First-principles data

At the r²SCAN+rVV10 level, the reaction Ga(CH3)3(g) + NH2* → NH(Ga(CH3)2)* + CH4(g) (exchange with a surface group; the two bonds swap partners) at a surface Ga atom on H/GaN(0001), with the reaction site excluded from the H coverage (fractional H surface coverage 0.75, Ga-H at a neighbouring site, slab supercell with 1.05 nm² surface area per side) (remark: other bonds change too; the surface rearranged as it relaxed) shows a Ga-N distance at the transition state (a bond that the reaction forms) of 1.98 Å, a C-H distance at the transition state (a bond that the reaction forms) of 1.41 Å, a Ga-C distance at the transition state (a bond that the reaction breaks) of 2.23 Å, a N-H distance at the transition state (a bond that the reaction breaks) of 1.37 Å and a lower bound on the transition state's imaginary frequency of 1457 cm-1.